Simulation summary

Task: estimate the PBEsol result for Gd2CN2O2 [No. 164].
Answer: calculated band gap 2.8 eV

Task: estimate the mBEEF result for ordered In0.4Ga0.2Al0.4As [No. 119].
Answer: formation energy -0.5 eV/atom